Simulation summary

1. wurtzite GaN in No. 186, complex of substitutional lithium on the gallium site and a beryllium interstitial defect, charge +1, spin 1/2, about Cs symmetry, nucleus: Be with 3 N at 1.62 to 1.75 Å and 1 Li at 1.93 Å, part of the defect, 3.0 Å from the atom with the most spin: HSE ⁹Be isotropic hyperfine interaction constant a 0.27 MHz, axial hyperfine constant (A∥ − a<sub>iso</sub>)/2 of the ⁹Be nucleus -0.32 MHz, e²qQ/h (⁹Be) 2.18 MHz, EFG asymmetry (V<sub>xx</sub> − V<sub>yy</sub>)/V<sub>zz</sub> 0.46, Voronoi atomic spin population ρ -0.002 electrons, atomic p spin population ρ<sub>p</sub> (PAW sphere) -0.002 electrons